DFT results

ordered Zr₀.₅Ti₀.₅PtSe₂Te₂, 2D form by HSE06 -> theoretical band gap E_g 0.78 eV
HfNi3 (space group P63/mmc), (0001) surface, 6.4 Å film by RPBE -> theoretical band gap E_g 0.00 eV